compound, system, method, remark, result
gas-phase reaction TaF4Cl → TaF3Cl + F, -, a collision-limit estimate on ωB97M-V//PBE0-D3(BJ), not checked against measurements, log10 of an upper bound on the high-pressure rate constant in s⁻¹ (200 °C) -44.1; log10 of an upper bound on the high-pressure rate constant in s⁻¹ (300 °C) -33.3; log10 of an upper bound on the high-pressure rate constant in s⁻¹ (400 °C) -25.7
gas-phase reaction [Ag(OtBu)]2 → 2 Ag(OtBu), -, a collision-limit estimate on PBE0-D3(BJ), not checked against measurements, log10 of an upper bound on the high-pressure rate constant in s⁻¹ (200 °C) -0.2; log10 of an upper bound on the high-pressure rate constant in s⁻¹ (300 °C) 3.2; log10 of an upper bound on the high-pressure rate constant in s⁻¹ (400 °C) 5.6
the gas-phase reaction SiF3(NMe2) → SiF3 + NMe2, -, a collision-limit estimate on r²SCAN-D4//PBE0-D3(BJ), not checked against measurements, log10 of an upper bound on the high-pressure rate constant in s⁻¹ (200 °C) -25.4; log10 of an upper bound on the high-pressure rate constant in s⁻¹ (300 °C) -17.6; log10 of an upper bound on the high-pressure rate constant in s⁻¹ (400 °C) -12.2
the gas-phase reaction [BH2(SMe)]2 → 2 BH2(SMe), -, a collision-limit estimate on CCSD(T)//PBE0-D3(BJ), not checked against measurements; at the collision or kT/h limit, log10 of an upper bound on the high-pressure rate constant in s⁻¹ (400 °C) 13.1
gas-phase reaction GeCl2(NHMe2) → GeCl2 + HNMe2, -, a collision-limit estimate on CCSD(T)//PBE0-D3(BJ), not checked against measurements, log10 of an upper bound on the high-pressure rate constant in s⁻¹ (200 °C) 6.0; log10 of an upper bound on the high-pressure rate constant in s⁻¹ (300 °C) 8.2; log10 of an upper bound on the high-pressure rate constant in s⁻¹ (400 °C) 9.7
gas-phase reaction B(CH2Ph)Cl2 → BCl2 + CH2Ph, -, a collision-limit estimate on ωB97M(2)//PBE0-D3(BJ), not checked against measurements, log10 of an upper bound on the high-pressure rate constant in s⁻¹ (200 °C) -23.9; log10 of an upper bound on the high-pressure rate constant in s⁻¹ (300 °C) -16.2; log10 of an upper bound on the high-pressure rate constant in s⁻¹ (400 °C) -10.9
gas-phase reaction SbCl3(PMe3) → SbCl3 + PMe3, -, a collision-limit estimate on ωB97M(2)//PBE0-D3(BJ), not checked against measurements, log10 of an upper bound on the high-pressure rate constant in s⁻¹ (200 °C) 12.8
gas-phase reaction Sc(NMe2)3 → Sc(NMe2)2 + NMe2, -, a collision-limit estimate on ωB97M(2)//PBE0-D3(BJ), not checked against measurements, log10 of an upper bound on the high-pressure rate constant in s⁻¹ (200 °C) -19.8; log10 of an upper bound on the high-pressure rate constant in s⁻¹ (300 °C) -12.9; log10 of an upper bound on the high-pressure rate constant in s⁻¹ (400 °C) -8.0
gas-phase reaction [Mg(NMe2)2]2 → 2 Mg(NMe2)2, -, a collision-limit estimate on CCSD(T)//PBE0-D3(BJ), not checked against measurements, log10 of an upper bound on the high-pressure rate constant in s⁻¹ (200 °C) -9.4; log10 of an upper bound on the high-pressure rate constant in s⁻¹ (300 °C) -4.4; log10 of an upper bound on the high-pressure rate constant in s⁻¹ (400 °C) -0.9
gas-phase reaction In(iBu)Cl2 → InCl2 + iBu, -, a collision-limit estimate on r²SCAN-D4//PBE0-D3(BJ), not checked against measurements, log10 of an upper bound on the high-pressure rate constant in s⁻¹ (200 °C) -5.4; log10 of an upper bound on the high-pressure rate constant in s⁻¹ (300 °C) -0.9; log10 of an upper bound on the high-pressure rate constant in s⁻¹ (400 °C) 2.2
gas-phase reaction FeCpI(CO)2 → FeCpI(CO) + CO, -, a collision-limit estimate on PBE0-D3(BJ), not checked against measurements; a ground state's spin is unsure, log10 of an upper bound on the high-pressure rate constant in s⁻¹ (200 °C) 6.8; log10 of an upper bound on the high-pressure rate constant in s⁻¹ (300 °C) 8.9; log10 of an upper bound on the high-pressure rate constant in s⁻¹ (400 °C) 10.4
the gas-phase reaction Pt(CO)3(PH3) → Pt(CO)3 + PH3, -, a collision-limit estimate on r²SCAN-D4//PBE0-D3(BJ), not checked against measurements, log10 of an upper bound on the high-pressure rate constant in s⁻¹ (200 °C) 10.1; log10 of an upper bound on the high-pressure rate constant in s⁻¹ (300 °C) 11.4; log10 of an upper bound on the high-pressure rate constant in s⁻¹ (400 °C) 12.3
gas-phase reaction ZnCl(StBu) → ZnCl + StBu, -, a collision-limit estimate on PBE0-D3(BJ), not checked against measurements, log10 of an upper bound on the high-pressure rate constant in s⁻¹ (200 °C) -17.2; log10 of an upper bound on the high-pressure rate constant in s⁻¹ (300 °C) -11.0; log10 of an upper bound on the high-pressure rate constant in s⁻¹ (400 °C) -6.6
gas-phase reaction LaCp2Me → LaCp2 + Me, -, a collision-limit estimate on CCSD(T)//PBE0-D3(BJ), not checked against measurements; a large T1 diagnostic, log10 of an upper bound on the high-pressure rate constant in s⁻¹ (200 °C) -13.0; log10 of an upper bound on the high-pressure rate constant in s⁻¹ (300 °C) -7.9; log10 of an upper bound on the high-pressure rate constant in s⁻¹ (400 °C) -4.3
gas-phase reaction SiH3(SiMe3) → SiH3 + SiMe3, -, a collision-limit estimate on r²SCAN-D4//PBE0-D3(BJ), not checked against measurements, log10 of an upper bound on the high-pressure rate constant in s⁻¹ (200 °C) -15.0; log10 of an upper bound on the high-pressure rate constant in s⁻¹ (300 °C) -9.2; log10 of an upper bound on the high-pressure rate constant in s⁻¹ (400 °C) -5.1
the gas-phase reaction BBr3(NCMe) → BBr3 + MeCN, NCMe: acetonitrile, a collision-limit estimate on ωB97M(2)//PBE0-D3(BJ), not checked against measurements; at the collision or kT/h limit, log10 of an upper bound on the high-pressure rate constant in s⁻¹ (200 °C) 13.0; log10 of an upper bound on the high-pressure rate constant in s⁻¹ (300 °C) 13.1
gas-phase reaction InHF2 → InF2 + H, -, a collision-limit estimate on ωB97M-V//PBE0-D3(BJ), not checked against measurements, log10 of an upper bound on the high-pressure rate constant in s⁻¹ (200 °C) -15.7; log10 of an upper bound on the high-pressure rate constant in s⁻¹ (300 °C) -10.1; log10 of an upper bound on the high-pressure rate constant in s⁻¹ (400 °C) -6.1
gas-phase reaction InH2(NH2) → InH(NH2) + H, -, a collision-limit estimate on ωB97M(2)//PBE0-D3(BJ), not checked against measurements, log10 of an upper bound on the high-pressure rate constant in s⁻¹ (200 °C) -16.8; log10 of an upper bound on the high-pressure rate constant in s⁻¹ (300 °C) -11.0; log10 of an upper bound on the high-pressure rate constant in s⁻¹ (400 °C) -6.9
gas-phase reaction AlCl2(OEt) → AlCl2 + OEt, -, a collision-limit estimate on CCSD(T)//PBE0-D3(BJ), not checked against measurements, log10 of an upper bound on the high-pressure rate constant in s⁻¹ (200 °C) -33.7; log10 of an upper bound on the high-pressure rate constant in s⁻¹ (300 °C) -24.5; log10 of an upper bound on the high-pressure rate constant in s⁻¹ (400 °C) -17.9
gas-phase reaction MoO2Cl2 → MoOCl2 + O, -, a collision-limit estimate on CCSD(T)//PBE0-D3(BJ), not checked against measurements, log10 of an upper bound on the high-pressure rate constant in s⁻¹ (200 °C) -46.8; log10 of an upper bound on the high-pressure rate constant in s⁻¹ (300 °C) -35.4; log10 of an upper bound on the high-pressure rate constant in s⁻¹ (400 °C) -27.5
gas-phase reaction IrCp(CO)(PMe3) → IrCp(PMe3) + CO, -, a collision-limit estimate on PBE0-D3(BJ), not checked against measurements, log10 of an upper bound on the high-pressure rate constant in s⁻¹ (200 °C) -16.5; log10 of an upper bound on the high-pressure rate constant in s⁻¹ (300 °C) -10.4; log10 of an upper bound on the high-pressure rate constant in s⁻¹ (400 °C) -6.1
gas-phase reaction GaEt3(py) → GaEt3 + pyridine, py: pyridine, a collision-limit estimate on ωB97M-V//PBE0-D3(BJ), not checked against measurements, log10 of an upper bound on the high-pressure rate constant in s⁻¹ (200 °C) 9.6; log10 of an upper bound on the high-pressure rate constant in s⁻¹ (300 °C) 11.1; log10 of an upper bound on the high-pressure rate constant in s⁻¹ (400 °C) 12.2
the gas-phase reaction GeCl4 → GeCl3 + Cl, -, a collision-limit estimate on ωB97M-V//PBE0-D3(BJ), not checked against measurements, log10 of an upper bound on the high-pressure rate constant in s⁻¹ (200 °C) -22.7; log10 of an upper bound on the high-pressure rate constant in s⁻¹ (300 °C) -15.7; log10 of an upper bound on the high-pressure rate constant in s⁻¹ (400 °C) -10.7
gas-phase reaction Si(NEt2)(OMe)3 → Si(OMe)3 + NEt2, -, a collision-limit estimate on CCSD(T)//PBE0-D3(BJ), not checked against measurements, log10 of an upper bound on the high-pressure rate constant in s⁻¹ (200 °C) -27.0; log10 of an upper bound on the high-pressure rate constant in s⁻¹ (300 °C) -18.8; log10 of an upper bound on the high-pressure rate constant in s⁻¹ (400 °C) -13.0